zirconium pentatelluride (ZrTe5) (Cm, No. 8); r2SCAN with spin–orbit coupling (remark: The undoped crystal's own electrons and holes change the coefficient by 10 μV/K or more up to 10¹⁸ per cm³ at 300 K, up to 10¹⁹ at 600 K and up to 10²⁰ at 900 K, and the second set's often at heavier doping and lower temperature too. Those values hang on the gap, and on giving electrons and holes the same relaxation time. r2SCAN usually makes a gap too narrow. HSE06 gives these bands a gap of 0.29 eV); undoped Seebeck coefficient along the third-best conducting direction at 300 K -105 μV K⁻¹; undoped Seebeck coefficient along the third-best conducting direction at 600 K -81 μV K⁻¹; undoped Seebeck coefficient along the third-best conducting direction at 900 K -48 μV K⁻¹
La(CN2)F (P21/m), at 600 K; DFT (r2SCAN); frequency below which phonons contribute 50% of κL 55 cm-1; frequency below which phonons contribute 90% of κL 210 cm-1
FeYTeO6 (P-31c, No. 163), for T = 300 K; r2SCAN+U; phonon thermal conductivity along the a axis 10 W/m·K; lattice thermal conductivity along the b axis 10 W/m·K; lattice thermal conductivity along the c axis 8.3 W/m·K
PtFeMg2O6 (R3, No. 146), for T = 600 K; r2SCAN+U; frequency at which the normalised accumulated lattice thermal conductivity for 100 nm crystallites reaches 50% 86 cm-1; frequency at which the normalised accumulated lattice thermal conductivity for 100 nm crystallites reaches 90% 213 cm-1
Ba2SrCaSe4 (P2/m); r2SCAN+rVV10; largest phonon frequency in the Brillouin zone 217 cm-1; maximum ωLO(Γ) 217 cm-1; average phonon frequency 115 cm-1; Debye temperature θD from the average phonon frequency 221 K; largest frequency gap in the phonon band structure 0 cm-1; zero-point vibrational energy 21.4 meV/atom
SrCaZnSbAs (Cmc21), holes; HSE06 with spin–orbit coupling; (S²σ/τ)_max at T = 300 K subject to abs(S) ≥ 100 μV/K 2.6 ×10¹⁰ W/(m K² s)
Cd3MgTe4 (P-43m, No. 215), tellurium 3d5/2 core state; hybrid DFT (HSE06); EB referred to the valence-band maximum (VBM) 568.69 eV
Sm4Si2O7S3 (I41/amd); DFT (r2SCAN); mean force-constant self-term for Sm 173 N/m; mean force-constant self-term for Si 726 N/m; mean force-constant self-term for O 295 N/m; mean force-constant self-term for S 106 N/m
Cs2RuO4 (Pnma); DFT (r2SCAN); r.m.s. amplitude of vibration of cesium parallel to the a axis at 298 K 0.147 angstrom; root-mean-square displacement of cesium atoms along b at 298 K 0.166 angstrom; Cs c-axis RMS displacement at 298 K 0.162 angstrom; r.m.s. amplitude of vibration of ruthenium parallel to the a axis at 298 K 0.124 angstrom; root-mean-square displacement of ruthenium atoms along b at 298 K 0.134 angstrom; Ru c-axis RMS displacement at 298 K 0.127 angstrom
Bi6GeTe10 (R-3m), electrons; r2SCAN with spin–orbit coupling (remark: The undoped crystal's own electrons and holes change the coefficient by 10 μV/K or more up to 10¹⁹ per cm³ at 300 K, up to 10¹⁹ at 600 K and up to 10²⁰ at 900 K, and the second set's often at heavier doping and lower temperature too. Those values hang on the gap, and on giving electrons and holes the same relaxation time. r2SCAN usually makes a gap too narrow. HSE06 gives these bands a gap of 0.02 eV); Seebeck coefficient at 900 K and a carrier concentration of 1e+18 cm⁻³ -22 μV K⁻¹; Seebeck coefficient at 900 K and a carrier concentration of 1e+19 cm⁻³ -37 μV K⁻¹; Seebeck coefficient at 900 K and a carrier concentration of 1e+20 cm⁻³ -108 μV K⁻¹
BiSbS3 (Pnma, No. 62); r2SCAN+rVV10; pressure coefficient of the highest-frequency mode -1.3 cm-1/GPa; mode Grüneisen parameter of the highest-frequency phonon -0.13; minimum mode Grüneisen parameter for frequencies at or above 50 cm-1 -0.23; bulk modulus (K) 32 GPa
chromium metaphosphate (CrP3O9) (P21/c, No. 14); r2SCAN+U; largest phonon frequency in the Brillouin zone 1354 cm-1; maximum ωLO(Γ) 1335 cm-1; average phonon frequency 552 cm-1; Debye temperature θD from the average phonon frequency 1059 K; largest frequency gap in the phonon band structure 94 cm-1; zero-point vibrational energy 102.6 meV/atom